DFT results

low-density a-InGaZnO4 model with ρ = 4.75 g·cm⁻³, metal atom (of those within 4 Å) whose 1s level changes most at an O vacancy (charge +2)
functional: HSE06 ΔSCF on r²SCAN geometries
remark: not checked against measurements; a learned potential made the glass; some sites include a lasting rearrangement of the glass
dispersion (1 s.d.) of zinc 2p core-level shifts among the 14 such sites occupied by zinc: 0.53 eV

bare Si(001) slab with the (2×1) reconstruction, band of the symmetric Ge-H stretch of GeH2 bonded to two Ge (one mode per cell) at the reacting site after the step Ge2H6(g) → Ge2H5* + H* (at the two atoms of one dimer (bare Si and bare Ge)), supercell cross-section 2.4 nm²
functional: r²SCAN+rVV10
remark: the product may have lower forms
harmonic vibrational wavenumber ν̃: 2106 cm^-1
0→1 transition wavenumber (Morse oscillator estimate): 2027 cm^-1
harmonic frequency with H replaced by D: 1497 cm^-1

hydroxylated α-cristobalite SiO2(101) (single silanols, 4.9 OH/nm²), band of the antisymmetric N-C stretch of CH3 bonded to N (mixed with the rock of CH3 bonded to N; the lower in wavenumber of 2 such; one mode per cell) at the reacting site after the step O-HfCl3* + Me2NNH2 → O-HfCl2(NHNMe2)* + HCl (earlier: HfCl4 binds at O-H and loses Cl as HCl), supercell cross-section 1.6 nm²
functional: rev-vdW-DF2
remark: not checked against measurements; the product may have lower forms
absolute IR intensity A per cell (E-field perpendicular to the surface): 4.5 km/mol

A-La2O3, fluorine-on-oxygen substitution neighboring a zirconium-on-lanthanum substitution, charge -1, spin 1/2, on the O site with 6 La at a mean 2.73 Å, about C1 symmetry, nucleus: Zr with 5 O at 2.05 to 2.20 Å, part of the defect, 4.22 Å from the atom with the most spin
functional: DD-PBE0 on HSE06 geometries
remark: the cell is far too small for this state; the isotropic part is numerically unsure by about 3 MHz; the isotropic part lacks core polarization
⁹¹Zr isotropic hyperfine coupling constant: 1.51 MHz

adsorbed SiH2CH3 on Si-terminated CoSi2(111) carrying 5.4 pre-adsorbed Co per nm², cell cross-section 1.12 nm^2
functional: RPBE//rev-vdW-DF2
remark: the same calculation in rev-vdW-DF2 missed its lab check on clean surfaces
formation energy referenced to gas-phase CH4, SiH4 and H2: -1.15 eV
adsorption energy difference from the bare surface (positive if weaker): -1.16 eV

β-Ga2O3 (C2/m), S on O's site next to Zn on Ga's site, charge 0, spin 1/2, on the Ga site with 4 O at a mean 1.84 Å and the O site with 3 Ga at a mean 1.91 Å, about Cs symmetry, nucleus: Zn with 3 O at 1.87 to 1.89 Å and 1 S at 2.31 Å, part of the defect, 2.31 Å from the atom with the most spin
functional: DFT-HSE06
remark: this charge is never the stable one; the isotropic part lacks core polarization
⁶⁷Zn principal hyperfine coupling constant (smallest in magnitude): -10.3 MHz
zinc-67 hyperfine interaction along the principal axis of intermediate coupling strength: -17.9 MHz
⁶⁷Zn A-tensor principal value (largest by magnitude): -20.0 MHz

hydrogen-terminated germanium (110) with one Ge-H bond per top-layer atom, etch step (*Ge)(*GeH)2GeH + H2(g) → (*GeH)2GeH2 + *GeH (H2 breaking the Ge-Ge back bond), supercell cross-section 1.36 nm²
functional: HSE06-D3(BJ)//r²SCAN+rVV10
remark: its k-points omit Γ, so the gap may be too wide
computed electronic gap of the starting thin slab model, counting surface states: 2.47 eV
highest occupied level of the slab relative to the vacuum level before reaction: -5.14 eV
lowest unoccupied level of the slab relative to the vacuum level before reaction: -2.68 eV
computed band gap of the thin slab at the transition state, including surface states: 1.79 eV
computed thin-slab band gap including surface states with the products adsorbed: 2.49 eV

Si3N4(0001) (β phase, NH2: 6.0 nm⁻², NH: 6.0 nm⁻²), surface N atom (bonded to 3 H and Si; donating an H bond to N, donating 2 H bonds to O; level with the adsorbate-free surface's top heavy atom) beside reacted trifluoroacetylacetone (enol) (split into C5H4F3O2 (with no bond to the surface) and H (on N)), adsorbed at an areal density of 0.67/nm²
functional: r²SCAN on r²SCAN+rVV10 geometries
remark: other products may be lower
net Bader charge of the nitrogen atom in the ground state: -1.58 e
Bader charge of N with the core hole (hole charge included): -1.50 e

Langmuir–Hinshelwood step RhCl3* + H* → RhCl2* + HCl* on the (111) surface of Rh precovered with 11.9 H per nm², cell cross-section 1.01 nm^2
functional: harmonic transition-state theory on optB88-vdW//rev-vdW-DF2
remark: the same calculation in rev-vdW-DF2 missed its lab check on clean surfaces' barriers; the barrier may be too high, as the path starts above the reactants' lowest state; the barrier may be too low, as DFT didn't follow the whole path; DFT didn't follow the whole path; may be too fast, as any rise to the separated fragments isn't counted
log10(kf/s⁻¹) at 200 °C, per site at unit coverages: -3.5
log10(kf/s⁻¹) at 300 °C, per site at unit coverages: -0.6
log10(kf/s⁻¹) at 400 °C, per site at unit coverages: 1.5

cubic SiC (F-43m), Mg_Si substitutional defect at a 90° Shockley partial with C core, Burgers vector 1/6⟨112⟩, line along ⟨110⟩, glide plane (111), core structure: glide set, with the double-period reconstruction, one defect per 12.3 Å of line
functional: dielectric-dependent r²SCAN hybrid on r²SCAN geometries
remark: the same calculation in r2SCAN missed its lab check in Si
dislocation binding energy with the Fermi level at the middle of the band gap, positive if attractive, defect charge -1 in the bulk and 0 at the dislocation core: 1.70 eV

Ta(CH3)3Cl2(ads) → Ta(CH3)3Cl(ads) + Cl(ads) on TaSi2(10-12) (Si termination, Si precoverage 11.8 nm⁻²), cell cross-section 1.53 nm^2
functional: harmonic transition-state theory on RPBE//rev-vdW-DF2
remark: no saddle, as the path falls straight to the products; may be too fast, as any rise to the separated fragments isn't counted
log10 of the probability of reaction per surface impingement from the gas at 300 °C: -9.8

single In adatom on uncoated GaN(10-10)
functional: transition-state theory on HSE06//r²SCAN+rVV10
remark: the same calculation in r2SCAN+rVV10 missed its lab check on barriers; the prefactor is assumed, and may be tenfold off
rate constant k_hop(25 °C) per path, easiest direction: 6.2e+06 s⁻¹
rate constant k_hop(100 °C) per path, easiest direction: 1.2e+08 s⁻¹
rate constant k_hop(250 °C) per path, easiest direction: 4.1e+09 s⁻¹
rate constant k_hop(400 °C) per path, easiest direction: 3.1e+10 s⁻¹

In-Ga-O in the amorphous phase (In:Ga at. ratio 1:2), O atom (bonded to 1 In and 2 Ga; 3.23 Å from the defect) at an O vacancy with one H 2.3 Å away (charge -1; as H on metal; the missing O was bonded to 1 In and 3 Ga; the metals nearest to the vacant site are Ga at 1.6 Å, Ga at 1.7 Å, Ga at 2.3 Å, In at 2.7 Å and Ga at 3.3 Å)
functional: DFT-r2SCAN
remark: not checked against measurements; a learned potential made the glass; metals trap two of the electrons, and in HSE06 such forms are almost never as stable as charge +1; without the cell's charged background, about 0.2 eV higher per unit of positive charge; with the core hole its sign may differ
initial-state O 1s core-level binding energy shift relative to the O average in the defect-free film: -0.20 eV
O 1s binding energy shift in the initial-state approximation, relative to the same atom without the defect: -0.01 eV

AlN, magnesium-on-aluminum substitution neighboring a hydrogen interstitial, total magnetic moment 1 μB for q = -1 and 0 μB for q = -2
functional: DFT-r2SCAN
remark: one charge is never the lowest (negative U); the pair isn't bound at some charges; such energies were too low in their lab check
vertical emission energy for radiative electron capture at charge state -1: 1.08 eV
vertical defect-to-conduction-band transition energy, initial charge -2: 3.63 eV
Eem^vert (h⁺ capture, initial q = -2): 1.27 eV
vertical hole photoionization energy of the defect in charge state -1: 3.82 eV

zircon-type ZrSiO4, lanthanum-on-zirconium substitution neighboring a nitrogen-on-oxygen substitution, charge 0, spin 1, about Cs symmetry, nucleus: O with 1 Si at 1.60 Å and 2 Zr at 2.14 to 2.27 Å, 2.69 Å from the atom with the most spin, mean of 2 alike
functional: DD-PBE0 on HSE06 geometries
remark: the ground state is unsure
isotropic ¹⁷O hyperfine constant A_iso: -2.10 MHz
A_dip(¹⁷O) (A∥ = A_iso + 2A_dip): -3.01 MHz
Voronoi spin population of the atom: 0.032 electrons

GaAs, gallium on the arsenic site neighboring a sulfur-on-arsenic substitution, charge +1, spin 1, about Cs symmetry, nucleus: Ga with 3 As at 2.43 to 2.47 Å and 1 Ga at 2.52 Å, 2.52 Å from the atom with the most spin, mean of 2 alike
functional: PBEsol on HSE06 geometries
remark: the ground state is unsure; the isotropic part lacks core polarization
A_iso(⁶⁹Ga): 123 MHz
anisotropic part (A∥ − a_iso)/2 of the ⁶⁹Ga hyperfine interaction: 21.9 MHz

amorphous In-Ga-Zn-O (In:Ga:Zn = 5:1:6), O atom (bonded to 3 In and 1 Ga; 3.36 Å from the defect) at an O vacancy holding one H (charge +1; as H on metal; the missing O was bonded to 3 In; nearest metals In at 2.1 Å, In at 2.3 Å, In at 2.5 Å, Zn at 3.4 Å and In at 3.5 Å)
functional: LAK on r²SCAN geometries
remark: such values missed their lab check; a learned potential made the glass
¹⁷O quadrupolar coupling constant C_Q: -2.08 MHz

H diffusion along the Σ13 (431)[-111] symmetric tilt grain boundary in bcc Mo
functional: DFT-PBEsol
remark: the same calculation in r2SCAN missed its lab check
Arrhenius activation energy for diffusion along [-111], including any point-defect formation term: 0.24 eV
Arrhenius activation energy for diffusion along [2-57], including any point-defect formation term: 0.87 eV
minimum activation energy over directions, referenced to bulk diffusion: 0.08 eV
Qgb − Qv + E_seg (minimum over directions, E_seg < 0 for segregation): -0.74 eV

amorphous In-Ga-Zn-O (In:Ga:Zn = 5:1:3), O atom (bonded to 3 In and 1 Zn; 3.52 Å from the defect) at two interstitial H from a split H2 (charge 0; as one H on metal and a hydroxyl; the metals nearest to either H are Zn at 1.7 Å, Zn at 2.0 Å, In at 2.5 Å, In at 2.6 Å and In at 2.6 Å)
functional: DFT-r2SCAN
remark: such values missed their lab check; a learned potential made the glass; the sign means little, as η is near 1
¹⁷O quadrupolar coupling constant C_Q: 1.54 MHz
EFG asymmetry parameter η: 0.96

a Ga vacancy with added 3 H near the interface of pseudomorphic Al0.25Ga0.75N on GaN(0001), 4.2 Å into the Al0.25Ga0.75N from interface 1, the Ga face, (0001), of GaN against Al0.25Ga0.75N
functional: DFT-HSE06
remark: one site in one model; this method missed its lab check
isotropic 14N hyperfine parameter at the most spin-polarized atom in charge state +1: 27.0 MHz

low-k OSG hydrolysis in water with NH3 assisting (cluster Si(OSiH3)(OH)2-CH3, Si-C bond broken), extra explicit waters: 3, etchant: 1 M, mechanism: associative
functional: PBE0-D3(BJ)/SMD//B3LYP-D4
remark: this method missed its lab check
relative Gibbs energy of the pre-reactive complex (25 °C, separated reactants as zero): 11.2 kJ mol⁻¹
ΔG at 25 °C from the separated reactants to the first transition state (Si–O bond formation with hydrogen transfer): 61.6 kJ mol⁻¹
ΔG of the adduct intermediate with respect to the separate reactants at 25 °C: 61.1 kJ mol⁻¹
Gibbs energy at 25 °C of the second transition state, where the Si–C bond is cleaved and hydrogen is transferred, referenced to infinitely separated reactants: 148.9 kJ mol⁻¹
product-complex free energy at 25 °C, referenced to the free reactants: -73.6 kJ mol⁻¹

bare (110)-oriented tungsten surface, C atom (bonded to H, 2 C and Ru; one of 5 alike) of intact adsorbed RuCpEt(CO)2, adsorbed at an areal density of 0.88/nm²
functional: PBEsol ΔSCF on r²SCAN+rVV10 geometries
remark: not checked against measurements; a charge-transfer final state, so the main line may lie higher
core-level C 1s binding-energy shift (relative to C bonded to H, 2 C and Ru in gaseous RuCpEt(CO)2, after adding the adsorbate-free surface's work function): -0.95 eV

Fe at the coincidence boundary between Mo (001) and TiN (001), area per solute 0.79 nm², supercell with 8:9 surface cells, rotation angle 45°, in-plane strains in TiN of -0.7% and -0.7%
functional: DFT-r2SCAN
remark: not checked against measurements; an idealized interface, with no sites tried inside the TiN
ΔE_seg (free surface) for a solute moving from a bulk Mo substitutional site onto the TiN fracture surface, negative if bound: 1.79 eV

amorphous In-Ga-Zn-O (In:Ga:Zn = 3:2:1), In atom (bonded to 6 O; 3.30 Å from the defect) at an O vacancy holding two H (charge 0; as two H on metals; the missing O was bonded to 1 In, 1 Ga and 1 Zn; nearest metals Ga at 1.8 Å, Zn at 1.9 Å, In at 2.2 Å, Ga at 3.2 Å and Ga at 3.5 Å)
functional: LAK on r²SCAN geometries
remark: such values missed their lab check, which had only other elements; a learned potential made the glass; the sign means little, as η is near 1
¹¹⁵In C_Q: -227 MHz